Calculated properties

At the HSE06 on r2SCAN geometries level, an O atom (bonded to 2 In, 1 Ga and 1 Zn at 1.85 to 2.33 Å) in amorphous oxide with a metal composition of In:Ga:Zn = 2:1:1 (non-defective cell, melt-quench realization 2) (remark: such values missed their lab check; a learned potential made the glass) shows a quadrupole coupling C_Q of ¹⁷O of -2.76 MHz.
At the LAK on r2SCAN geometries level, an O atom (bonded to 2 In, 1 Ga and 1 Zn; 3.48 Å from the defect) at an O vacancy (charge 0; the missing O was bonded to 1 In and 2 Ga; nearest metals Ga at 1.4 Å, Ga at 1.5 Å, In at 2.3 Å, In at 3.3 Å and In at 3.7 Å) in a-InGaZnO₄ obtained at a quenching rate of 270 K ps⁻¹ (remark: such values missed their lab check; a learned potential made the glass; includes a lasting rearrangement of the glass) shows a quadrupole coupling C_Q of ¹⁷O of -2.40 MHz.
At the r²SCAN level, an O atom (bonded to 3 In and 1 Ga at 1.98 to 2.17 Å) in amorphous oxide with a metal composition of In:Ga:Zn = 3:1:2 (non-defective cell, melt-quench realization 4) (remark: such values missed their lab check; a learned potential made the glass) shows a quadrupole coupling C_Q of ¹⁷O of 1.90 MHz and a field-gradient asymmetry η of 0.61.
According to r²SCAN, an O atom (bonded to 4 In; 2.75 Å from the defect) at interstitial H (charge -1; as H on metal; nearest metals In at 2.0 Å, In at 2.0 Å, In at 2.8 Å, In at 2.9 Å and In at 3.0 Å) in amorphous oxide with a metal composition of In:Ga:Zn = 3:1:1 (remark: such values missed their lab check; a learned potential made the glass; usually not the lowest form at this charge; includes a lasting rearrangement of the glass) has a quadrupole coupling C_Q of ¹⁷O of 2.05 MHz and a field-gradient asymmetry η of 0.84.
According to HSE06 on r2SCAN geometries, an O atom (bonded to 3 In; to 4 In without the defect; 3.17 Å from the defect) at an O vacancy (charge 0; the missing O was bonded to 3 In; nearest metals In at 1.8 Å, In at 2.3 Å, In at 2.3 Å, In at 3.1 Å and In at 3.6 Å) in amorphous oxide with a metal composition of In:Ga:Zn = 10:1:1 (remark: such values missed their lab check; a learned potential made the glass; it may ionize in a larger cell) has a quadrupole coupling C_Q of ¹⁷O of 2.61 MHz.
At the LAK on r2SCAN geometries level, an O atom (of a hydroxyl; neighbours In at 2.23 Å (which has 5 O), In at 2.27 Å (6 O), In at 2.43 Å (6 O); H at 0.980 Å; 0.98 Å from the defect) at an O vacancy holding two H (charge +2; as one H on metal and a hydroxyl; the missing O was bonded to 2 In and 1 Ga; nearest metals Ga at 1.9 Å, In at 2.3 Å, In at 2.3 Å, Ga at 3.6 Å and In at 3.7 Å) in amorphous oxide of In and Ga in the atomic ratio 1:1 (remark: such values missed their lab check; a learned potential made the glass) shows a quadrupole coupling C_Q of ¹⁷O of -5.42 MHz and a field-gradient asymmetry η of 0.68.
At the HSE06 on r2SCAN geometries level, an O atom (bonded to 2 Ga and 1 Zn at 1.83 to 1.92 Å) in amorphous oxide with a metal composition of In:Ga:Zn = 1:4:1 (non-defective cell, melt-quench realization 1) (remark: such values missed their lab check; a learned potential made the glass) shows a quadrupole coupling C_Q of ¹⁷O of 5.01 MHz.
At the r²SCAN level, an O atom (bonded to 2 In and 1 Ga; 3.77 Å from the defect) at an O vacancy (charge +2; the missing O was bonded to 2 In, 1 Ga and 1 Zn; nearest metals Ga at 1.7 Å, Zn at 2.1 Å, In at 2.4 Å, In at 2.5 Å and In at 3.5 Å) in amorphous oxide with a metal composition of In:Ga:Zn = 2:3:1 (remark: such values missed their lab check; a learned potential made the glass; includes a lasting rearrangement of the glass) shows a quadrupole coupling C_Q of ¹⁷O of 5.19 MHz and a field-gradient asymmetry η of 0.23.
According to r²SCAN, an O atom (bonded to 3 Ga; 3.79 Å from the defect) at interstitial H (charge +1; as a hydroxyl; nearest metals Zn at 2.5 Å, Zn at 2.5 Å, Zn at 2.7 Å, Zn at 2.9 Å and Zn at 3.2 Å) in amorphous oxide of Ga and Zn in the atomic ratio 1:2 (remark: such values missed their lab check; a learned potential made the glass; includes a lasting rearrangement of the glass) has a quadrupole coupling C_Q of ¹⁷O of 4.71 MHz and a field-gradient asymmetry η of 0.50.
According to LAK on r2SCAN geometries, an O atom (bonded to 3 Ga; 3.84 Å from the defect) at interstitial H (charge -1; as a hydroxyl; nearest metals In at 2.6 Å, In at 2.8 Å, Ga at 2.9 Å, Ga at 3.0 Å and Ga at 3.4 Å) in amorphous oxide of In and Ga in the atomic ratio 1:2 (remark: such values missed their lab check; a learned potential made the glass; metals trap two of the electrons, and in HSE06 such forms are almost never as stable as charge +1) has a quadrupole coupling C_Q of ¹⁷O of 5.30 MHz.
According to HSE06 on r2SCAN geometries, an O atom (bonded to 1 In and 2 Zn; to 1 In and 3 Zn without the defect; 2.44 Å from the defect) at an O vacancy (charge 0; the missing O was bonded to 1 Ga and 3 Zn; nearest metals Zn at 1.5 Å, Ga at 1.6 Å, Zn at 2.2 Å, Zn at 2.6 Å and Zn at 2.8 Å) in amorphous oxide with a metal composition of In:Ga:Zn = 1:1:4 (remark: such values missed their lab check; a learned potential made the glass; includes a lasting rearrangement of the glass; the sign means little, as η is near 1) has a quadrupole coupling C_Q of ¹⁷O of 4.81 MHz.
According to LAK on r2SCAN geometries, an O atom (bonded to 3 Ga; 3.26 Å from the defect) at an O vacancy holding one H (charge -1; as H on metal; the missing O was bonded to 3 Ga; nearest metals Ga at 1.6 Å, Ga at 1.8 Å, Ga at 2.1 Å, Ga at 3.4 Å and Ga at 3.4 Å) in amorphous oxide of Ga and Zn in the atomic ratio 5:1 (remark: such values missed their lab check; a learned potential made the glass; metals trap two of the electrons, and in HSE06 such forms are almost never as stable as charge +1) has a quadrupole coupling C_Q of ¹⁷O of 5.46 MHz.
According to HSE06 on r2SCAN geometries, an O atom (bonded to 2 In and 2 Zn; 3.91 Å from the defect) at an O vacancy (charge 0; the missing O was bonded to 1 In and 3 Zn; nearest metals In at 1.3 Å, Zn at 1.7 Å, Zn at 2.4 Å, Zn at 2.6 Å and Zn at 3.5 Å) in amorphous oxide of In and Zn in the atomic ratio 1:2 (remark: such values missed their lab check; a learned potential made the glass) has a quadrupole coupling C_Q of ¹⁷O of 3.83 MHz.
According to LAK on r2SCAN geometries, an O atom (bonded to 2 In and 2 Zn; 3.66 Å from the defect) at interstitial H (charge -1; as a hydroxyl; nearest metals Zn at 2.4 Å, Zn at 2.5 Å, In at 2.6 Å, Zn at 2.7 Å and In at 2.9 Å) in amorphous oxide of In and Zn in the atomic ratio 1:5 (remark: such values missed their lab check; a learned potential made the glass; it may ionize in a larger cell; metals trap two of the electrons, and in HSE06 such forms are almost never as stable as charge +1) has a quadrupole coupling C_Q of ¹⁷O of 2.54 MHz.
According to LAK on r2SCAN geometries, an O atom (bonded to 2 In, 1 Ga and 1 Zn; 2.74 Å from the defect) at an O vacancy holding two H (charge +2; as one H on metal and a hydroxyl; the missing O was bonded to 3 In and 1 Ga; nearest metals In at 2.2 Å, In at 2.2 Å, In at 2.3 Å, Ga at 2.4 Å and In at 3.1 Å) in amorphous oxide with a metal composition of In:Ga:Zn = 4:1:1 (remark: such values missed their lab check; a learned potential made the glass) has a quadrupole coupling C_Q of ¹⁷O of -2.72 MHz.
According to HSE06 on r2SCAN geometries, an O atom (bonded to 3 In; to 3 In and 1 Zn without the defect; 2.42 Å from the defect) at an O vacancy (charge +2; the missing O was bonded to 4 In; nearest metals In at 2.4 Å, In at 2.6 Å, In at 2.6 Å, In at 2.7 Å and Ga at 3.8 Å) in amorphous In-Ga-Zn oxide (In:Ga:Zn = 3:2:1) (remark: such values missed their lab check; a learned potential made the glass) has a quadrupole coupling C_Q of ¹⁷O of 5.60 MHz.
At the LAK on r2SCAN geometries level, an O atom (bonded to 2 In and 1 Zn; to 2 In and 2 Zn without the defect; 2.58 Å from the defect) at an O vacancy holding two H (charge 0; as two H on metals; the missing O was bonded to 2 In and 2 Zn; nearest metals Zn at 1.9 Å, Zn at 2.3 Å, In at 2.4 Å, In at 2.6 Å and Zn at 2.7 Å) in amorphous oxide of In and Zn in the atomic ratio 1:3 (remark: such values missed their lab check; a learned potential made the glass; includes a lasting rearrangement of the glass) shows a quadrupole coupling C_Q of ¹⁷O of 4.50 MHz.
At the r²SCAN level, an O atom (bonded to 1 In and 2 Ga; 2.95 Å from the defect) at an O vacancy holding one H (charge +1; as H on metal; the missing O was bonded to 1 In, 1 Ga and 1 Zn; nearest metals Ga at 2.0 Å, Zn at 2.0 Å, In at 2.2 Å, In at 3.2 Å and In at 3.3 Å) in amorphous oxide with a metal composition of In:Ga:Zn = 4:2:3 (remark: such values missed their lab check; a learned potential made the glass; includes a lasting rearrangement of the glass) shows a quadrupole coupling C_Q of ¹⁷O of 4.75 MHz and a field-gradient asymmetry η of 0.59.
According to LAK on r2SCAN geometries, an O atom (bonded to 2 Ga and 1 Zn; 3.57 Å from the defect) at interstitial H (charge +1; as a hydroxyl; nearest metals Zn at 2.3 Å, Zn at 2.5 Å, Ga at 2.5 Å, In at 2.9 Å and Ga at 3.0 Å) in amorphous oxide with a metal composition of In:Ga:Zn = 1:1:2 (remark: such values missed their lab check; a learned potential made the glass) has a quadrupole coupling C_Q of ¹⁷O of 4.45 MHz.
At the r²SCAN level, an O atom (bonded to 2 In and 1 Ga at 1.89 to 2.17 Å) in amorphous In-Ga-Zn oxide (In:Ga:Zn = 1:2:1) (defect-free, quenched sample 2) (remark: such values missed their lab check; a learned potential made the glass) shows a quadrupole coupling C_Q of ¹⁷O of 3.95 MHz and a field-gradient asymmetry η of 0.48.
According to r²SCAN, an O atom (bonded to 3 Ga; 2.48 Å from the defect) at interstitial H (charge -1; as a hydroxyl; nearest metals Ga at 2.4 Å, Ga at 2.4 Å, Ga at 2.8 Å, Ga at 3.0 Å and Ga at 3.3 Å) in amorphous Ga2O3 (remark: such values missed their lab check; a learned potential made the glass; metals trap two of the electrons, and in HSE06 such forms are almost never as stable as charge +1; includes a lasting rearrangement of the glass) has a quadrupole coupling C_Q of ¹⁷O of 4.85 MHz and a field-gradient asymmetry η of 0.49.
According to LAK on r2SCAN geometries, an O atom (neighbours Zn at 1.99 Å (which has 4 O), In at 2.13 Å (5 O), In at 2.19 Å (7 O), In at 2.37 Å (5 O); 2.57 Å from the defect) at an O vacancy holding two H (charge 0; as two H on metals; the missing O was bonded to 4 In; nearest metals In at 2.1 Å, In at 2.2 Å, In at 2.7 Å, In at 3.0 Å and In at 3.5 Å) in amorphous oxide of In and Zn in the atomic ratio 2:1 (remark: such values missed their lab check; a learned potential made the glass; the structure isn't a minimum in HSE06) has a quadrupole coupling C_Q of ¹⁷O of -1.67 MHz and a field-gradient asymmetry η of 0.24.